Si [Ia-3] was studied in PET-MAD-S 1.6 (machine-learned potential), where its lowest optical-branch frequency at the BZ center (negative for an imaginary mode) equals 173.5 1/cm.

Ba$_{2}$TiSnO$_{6}$ [P4/mmm] (biaxial ε$_{∥}$ = +3%, (001) plane) was studied in r²SCAN+rVV10, where its E(ε) − E(0) equals 22.51 meV per atom and its average in-plane stress (tensile positive) equals 8.902 GPa.

D019 Ti3Ga [P63/mmc] (+1.5% uniaxial strain along [11-20]) was studied in DFT-r2SCAN, where its a equals 5.675 Å, its c-axis length equals 4.607 Å, its ρ equals 5.454 g/cc, its mean nearest-neighbour distance equals 2.784 Å, its shortest Ti–neighbor distance in the first coordination shell equals 2.778 Å and its distance from Ti to its farthest first-shell neighbor equals 2.987 Å. Measurements on unstrained Ti3Ga (Ni3Sn type, P63/mmc) find a = 5.75 Å.

SnSi$_{2}$O$_{6}$ [C2] (under 16 GPa pressure) was studied in PBE0@PBE, where its theoretical E$_{gap}$ equals 5.77 eV.

Within GW (G₀W₀@LDA), YScO3 [Pm-3m] is found to have a theoretical min. direct gap of 3.993 eV.

Within DFT-PBEsol, WNi$_{2}$Cu [Fm-3m] is found to have a ρ of 12.70 g/cc, a mean nearest-neighbour distance of 2.493 Å, an a of 5.757 Å and a ⟨d$_{NN}$⟩ (W site, 8-fold coordination) of 2.493 Å.

CdFeO2 [P4/mmm] was studied in PET-OMat-S (machine-learned potential), where its cell volume per atom equals 12.7 Å³/atom.

ZrC [Fm-3m] (lattice parameters set to TaC values) was studied in DFT-PBEsol, where its bulk elastic modulus equals 413 GPa. In the lab, unstrained ZrC (cubic, Fm-3m) shows a bulk modulus of 223 GPa (polycrystal, 293 K).

Within DFT-PBEsol, Mg$_{2}$SiO$_{4}$ [Fd-3m] (biaxial ε$_{∥}$ = -1%, (001) plane) is found to have a theoretical E$_{gap}$ of 4.99 eV. Measurements on unstrained Mg2SiO4 (forsterite, olivine, Pnma) find a band gap of 8.8 eV (approximate).

Within DFT-PBEsol, Pd$_{2}$InSb [P4/mmm] (remark: doubtful) is found to have a near-Fermi-level density of states (DOS, window half-width ≈ 0.2 eV) of 0.410 states/eV per atom.

Within DFT-PBE, Nb$_{4}$CN$_{3}$ [P-3m1] (uniaxially strained by +1.5% along [0001]) is found to have a near-Fermi-level density of states (DOS, window half-width ≈ 0.2 eV) of 0.350 states/eV per atom.

Zr$_{3}$S$_{2}$Se$_{4}$ [C2/m] was studied in MACE-MPA-0+D3(BJ) (machine-learned potential), where its bulk elastic modulus equals 37 GPa.

Within DFT-PBEsol, vacancy-ordered double perovskite I6PdRb2 (+3% uniaxial strain along [111]) is found to have an E(ε) − E(0) of 1.990 meV per atom and a uniaxial stress (tension positive) of 0.551 GPa.

CaZrRh$_{2}$In$_{10}$ [Pmmm] was studied in DFT-PBE, where its distance from Rh to its farthest first-shell neighbor equals 2.788 Å.

In$_{2}$AlN$_{2}$As [Pm] (biaxial ε$_{∥}$ = +1.6%, (010) plane) was studied in rVV10, where its near-Fermi-level density of states (DOS, window half-width ≈ 0.4 eV) equals 0.161 states/eV per atom.

TaSnPt$_{2}$Te$_{8}$ [P2/m] was studied in DFT (LDA) (remark: doubtful: it includes the strain energy of another functional's geometry), where its formation energy from the elements equals -0.22 eV per atom.

Within DFT-PBEsol, Ge3Si [P-6m2] (+2% uniaxial strain along [0001]) is found to have a cell volume per atom of 22.5 Å³/atom.

CdZnS2 [P3m1] (+1% biaxial strain in the (0001) plane) was studied in DFT-HSE06, where its theoretical E$_{gap}$ equals 2.54 eV.

Within DFT-PBEsol, SiSn [Imm2] (uniaxially strained by -1% along [100]) is found to have a distance from Si to its farthest first-shell neighbor of 2.601 Å and an average Poisson strain of 0.225 %.

zinc blende SiGe [F-43m] was studied in Tersoff (force field), where its shear modulus (VRH average) equals 56.96 GPa, its VRH Young's modulus equals 140.1 GPa and its energy difference ΔE with respect to the Pmc21 phase equals 1.98 meV per atom.

Within r²SCAN+rVV10, NbS$_{2}$ [P6$_{3}$/mmc] is found to have a formation energy from the elements of -1.24 eV per atom. In experiments on NbS2 (phase not stated), the formation enthalpy is -356 kJ/mol (298.15 K).

Sr$_{2}$AlTaO$_{6}$ [P4/mmm] (biaxial ε$_{∥}$ = +1.5%, (001) plane) was studied in DFT-r2SCAN (remark: doubtful), where its harmonic mean of the directional hole effective masses equals 1.292 m0.

Ag$_{5}$InAsO$_{6}$ [P312] (biaxial ε$_{∥}$ = +1%, (0001) plane) was studied in SevenNet-0 (machine-learned potential), where its cell volume per atom equals 14.1 Å³/atom.

SnGe$_{2}$Se$_{3}$ [I4/mmm] was studied in SevenNet-l3i5 (machine-learned potential), where its cell volume per atom equals 24.6 Å³/atom.